| Compound | Space group | System | Functional | Result | experiment |
|---|---|---|---|---|---|
| YScIn<sub>2</sub>N<sub>4</sub> | R3m | zirconium on the yttrium site, 1 out of 4 | PBEsol | a-axis length 3.295 angstrom; cell parameter along the c axis 31.90 angstrom; average bond length at the dopant site (6 nearest neighbors) 2.273 angstrom; relative change in volume per atom -1.172 % | - |
| Ag<sub>6</sub>InSn | P4/mmm | - | PBE | a-axis length 4.290 angstrom; cell parameter along the c axis 8.355 angstrom | - |
| β-Ga2O3 | C2/m | - | PBEsol | a-axis length 12.28 angstrom; lattice parameter b 3.047 angstrom; cell parameter along the c axis 5.810 angstrom; crystallographic density D<sub>x</sub> 5.895 g/cm^3; average distance from each atom to its closest neighbor 1.867 angstrom; interaxial angle β in the conventional cell 103.7 degrees | a = 4.982, c = 13.433 Å (298 K, on the paper's own axes), density 5.88 g/cm³ (beta) |
| NbW<sub>3</sub>S<sub>7</sub>Se | P3m1 | - | PBE+D3(BJ) | a-axis length 3.204 angstrom; cell parameter along the c axis 24.25 angstrom | - |
| Al<sub>2</sub>AsSb | P1 | - | PBE | a-axis length 4.228 angstrom; lattice parameter b 7.327 angstrom; cell parameter along the c axis 11.18 angstrom | - |
| In<sub>3</sub>AlN<sub>4</sub> | P3m1 | - | PBEsol | a-axis length 3.419 angstrom; cell parameter along the c axis 11.17 angstrom; crystallographic density D<sub>x</sub> 6.275 g/cm^3; average distance from each atom to its closest neighbor 2.048 angstrom; mean interatomic distance between aluminum and its 4 nearest neighbouring atoms 1.997 angstrom | - |
| Ba<sub>3</sub>Al<sub>2</sub>TiO<sub>8</sub> | Cm | - | PBEsol | a-axis length 14.21 angstrom; lattice parameter b 3.808 angstrom; cell parameter along the c axis 7.825 angstrom | - |
| In<sub>4</sub>PAs<sub>2</sub>Sb | Pm | - | PBEsol | a-axis length 7.528 angstrom; lattice parameter b 4.342 angstrom; cell parameter along the c axis 7.539 angstrom | - |